DFT results

[RPBE] C at the Σ7 (21-30)[0001] symmetric tilt grain boundary in hcp Ru, 1.64 solute atoms per nm² (remark: the same calculation in r2SCAN missed its lab check): ΔE_seg of the lowest-energy segregation site vs. the most stable bulk Ru site (negative = favourable) = -1.13 eV